{"compound": "Mg2SnSiAs4", "space_group": "I-4", "system": "(100)-plane biaxial strain: +2%", "method": "DFT-LDA", "hole mass (harmonic mean over directions) [m_e]": 0.186, "energy relative to the unstrained cell [meV/atom]": 4.328, "mean in-plane stress, positive in tension [GPa]": 1.431}